Calculated properties

a-Ge0.26Si0.17Te0.222Se0.348
functional: HSE06 hybrid DFT
remark: a learned potential made the glass
calculated band gap excluding tail states: 1.90 eV

a-Si0.69B0.31O1.845
functional: r²SCAN with HSE06's shift
remark: a learned potential made the glass
calculated E_Tauc: 8.43 eV
refractive index (633 nm): 1.465

a-SiBaOxNy (Si:Ba = 79:21, O:N = 45:55)
functional: r²SCAN with HSE06's shift
remark: a learned potential made the glass
calculated E_Tauc: 4.74 eV
refractive index (633 nm): 1.824

amorphous Hf52Si37Ta11 oxide
functional: r²SCAN+rVV10
remark: a learned potential made the glass
volumetric mass density: 6.397 g/cc
E-modulus: 97.5 GPa
average cation CN: 5.30
mean bond distance: 1.944 Å
formation energy per atom: -3.33 eV atom⁻¹

a-Ge0.33Te0.35Se0.32
functional: r²SCAN+rVV10
remark: a learned potential made the glass
volumetric mass density: 4.897 g/cc
E-modulus: 19.7 GPa
⟨CN⟩: 2.67
mean bond distance: 2.529 Å
formation energy per atom: -0.0615 eV atom⁻¹

a-Ta0.82Ti0.18O2.41
functional: r²SCAN+rVV10
remark: a learned potential made the glass
volumetric mass density: 6.946 g/cc
E-modulus: 88.3 GPa
average cation CN: 5.62
mean bond distance: 1.948 Å
formation energy per atom: -3.06 eV atom⁻¹

amorphous As40Si29Te31
functional: r²SCAN with HSE06's shift
remark: a learned potential made the glass
refractive index (1550 nm): 3.665

amorphous Sn44Al32In24 oxide
functional: r2SCAN meta-GGA
remark: a learned potential made the glass
static dielectric constant: 13.7

amorphous Al84Hf10Ba6 oxide
functional: r²SCAN+rVV10
remark: a learned potential made the glass
volumetric mass density: 4.126 g/cc
E-modulus: 141 GPa
average cation CN: 4.99
mean bond distance: 1.960 Å
formation energy per atom: -3.28 eV atom⁻¹

a-HfBaSiZrOxNy (Hf:Ba:Si:Zr = 50:24:18:8, O:N = 78:22)
functional: r2SCAN meta-GGA
remark: a learned potential made the glass
static dielectric constant: 15.9

amorphous Sb31Ge18Se51
functional: r²SCAN with HSE06's shift
remark: a learned potential made the glass; this method failed a lab check: Tauc gap, between like materials
calculated E_Tauc: 1.06 eV

amorphous Hf45Ti24Si23Al8 oxide
functional: r2SCAN meta-GGA
remark: a learned potential made the glass
static dielectric constant: 14.3

a-In0.59Zn0.27Ga0.14O1.36
functional: r2SCAN meta-GGA
remark: a learned potential made the glass
static dielectric constant: 14.9

a-Ge0.46Te0.16Se0.38
functional: r2SCAN meta-GGA
remark: a learned potential made the glass
static dielectric constant: 21.8

a-Ge0.1Sb0.46Te0.44
functional: r²SCAN+rVV10
remark: a learned potential made the glass
volumetric mass density: 5.878 g/cc
E-modulus: 24.4 GPa
⟨CN⟩: 2.83
mean bond distance: 2.857 Å
formation energy per atom: 0.0486 eV atom⁻¹

amorphous Nb50Si50 oxide
functional: r²SCAN+rVV10
remark: a learned potential made the glass
volumetric mass density: 3.150 g/cc
E-modulus: 59.8 GPa
average cation CN: 4.62
mean bond distance: 1.800 Å
formation energy per atom: -2.88 eV atom⁻¹

amorphous Ga9Ge7Te84
functional: r²SCAN+rVV10
remark: a learned potential made the glass
volumetric mass density: 5.563 g/cc
E-modulus: 20.3 GPa
⟨CN⟩: 2.56
mean bond distance: 2.745 Å
formation energy per atom: 0.0122 eV atom⁻¹

amorphous As21Ge7S72
functional: a learned potential
volumetric mass density: 2.603 g/cc
atomic density (N): 35.70 atoms/nm³
⟨r⟩: 2.35

a-Zn0.57Ga0.27In0.16O1.21
functional: r²SCAN with HSE06's shift
remark: a learned potential made the glass
refractive index (633 nm): 2.037

amorphous Ge24As10Te42Se24
functional: r²SCAN+rVV10
remark: a learned potential made the glass
volumetric mass density: 4.945 g/cc
E-modulus: 18.4 GPa
⟨CN⟩: 2.61
mean bond distance: 2.557 Å
formation energy per atom: -0.0161 eV atom⁻¹

a-Ge0.24As0.41Te0.27Se0.08
functional: r²SCAN with HSE06's shift
remark: a learned potential made the glass
refractive index (1550 nm): 4.079

amorphous Si66Al21La7Zn6 oxide
functional: r²SCAN with HSE06's shift
remark: a learned potential made the glass
refractive index (633 nm): 1.562

a-Si0.58B0.42 (2.311 g/cc)
functional: r²SCAN+rVV10
remark: a learned potential made the glass
E-modulus: 141 GPa
⟨CN⟩: 4.62
mean bond distance: 2.087 Å
formation energy per atom: 0.305 eV atom⁻¹
calculated pressure: -2.7 GPa

amorphous H45Si40B15 at 1.785 g/cm³
functional: r²SCAN with HSE06's shift
remark: a learned potential made the glass; this method failed a lab check: refractive index
refractive index (633 nm): 3.059